DFT results

* MgZnGa2 (Pnma): r²SCAN mean Bader basin volume V_Bader of Mg 6.8 Å³, mean Bader basin volume V_Bader of Zn 18.3 Å³, mean Bader basin volume V_Bader of Ga 21.9 Å³
* Rb3SeF7 (P4/mbm): r²SCAN mean Bader basin volume V_Bader of Rb 26.0 Å³, mean Bader basin volume V_Bader of Se 9.4 Å³, mean Bader basin volume V_Bader of F 16.1 Å³